Q: What does PET-MAD-S 1.6 (machine-learned potential) give for tetragonal Mo₈Pd (#139) (remark: without LO-TO splitting)?
A: The highest zone-center phonon frequency is 255 cm⁻¹.

Task: estimate the r2SCAN result for MgCdSSe (P3m1) (+3% biaxial strain in the (0001) plane) (remark: without LO-TO splitting).
Answer: highest zone-center phonon frequency 321 cm⁻¹

Q: What does PET-MAD-S 1.6 (machine-learned potential) give for tetragonal Cd₄Se₅Sn (#139) (+2% uniaxial strain parallel to [110]) (remark: without LO-TO splitting)?
A: The highest zone-center phonon frequency is 168 cm⁻¹.

Task: estimate the MACE-MPA-0 (machine-learned potential) result for ZrMn2As2 (I4/mmm) (remark: doubtful: it relaxed to a cell whose proportions differ from the given one's by over 8%; without LO-TO splitting).
Answer: highest zone-center phonon frequency 303 cm⁻¹

Task: estimate the SevenNet-l3i5 (machine-learned potential) result for Rb2Ga2SeTe3 (C2) (remark: without LO-TO splitting).
Answer: highest zone-center phonon frequency 217 cm⁻¹

Task: estimate the r2SCAN result for tetragonal NiPd₂Ta (#123) (under biaxial strain of -1.2% in the (001) plane) (remark: without LO-TO splitting).
Answer: highest zone-center phonon frequency 234 cm⁻¹

Task: estimate the r2SCAN result for BaHfBi2 (R-3m) (+2% biaxial strain in the (0001) plane, other dimensions held) (remark: without LO-TO splitting).
Answer: highest zone-center phonon frequency 117 cm⁻¹

Q: What does MACE-MPA-0+D3(BJ) (machine-learned potential) give for orthorhombic ordered Rb₀.₅K₀.₅Sr₀.₇₅Ca₀.₂₅Bi (#42) (remark: without LO-TO splitting)?
A: The highest zone-center phonon frequency is 158 cm⁻¹.